[RPBE] Ag at the Σ17 (410)[001] symmetric tilt grain boundary in fcc Cu, 1.26 at/nm² of solute (remark: the same calculation in r2SCAN missed its lab check): segregation energy from its most stable site in bulk Cu (negative if bound) (most stable site) = -0.73 eV
[RPBE] Al atom migration along the coincidence-matched Cu(111)/TiN(111) heterointerface with N-terminated TiN, domain-matched at 4:3 surface unit cells, 30° twist, TiN carrying strains of -2.4% and -2.4% (remark: the same calculation in r2SCAN missed its lab check; an idealized interface): segregation energy from its most stable site in bulk Cu (negative if bound) = -0.50 eV